Compound, Case, Theory, Remark, Result
amorphous SiO2 with 4.1 F per nm², "etch step (*O)2SiF2 + HF(g) + HF(g) → (*O)SiF3 + *OH + HF(g) (HF breaking the Si-O back bond, with a second HF as the proton's relay), at the Si that starts bonded to F at 1.56, F at 1.58, O at 1.60 and O at 1.61 Å, whose 1.61 Å bond breaks, 1.45 nm² cell", r²SCAN+rVV10, "one patch of a glass that a learned potential made; one site of one small amorphous model; the surface is metastable, as it has a lower form", "outward dipole moment of the cell at the TS relative to the unreacted surface 0.06 e Å; dipole moment change Δμz per cell (z pointing out of the surface, after minus before the step, any volatile product removed) 0.10 e Å"
Cl/Si(001)-(2×1) surface, "reaction GeCl2(g) + Cl* → GeCl3* (insertion in a surface bond) at a surface Si atom, periodic cell with a 2.36 nm² cross section", r²SCAN+rVV10, -, "outward dipole moment of the cell at the transition state relative to the unreacted surface -0.13 e Å; Hirshfeld partial charge of the reacting Si at the TS 0.06 e; Hirshfeld partial charge of the reacting Cl at the TS -0.09 e; Hirshfeld partial charge of the reacting Ge at the TS 0.27 e; change in the cell's outward dipole (with the products adsorbed, from the surface before the step) -0.10 e Å"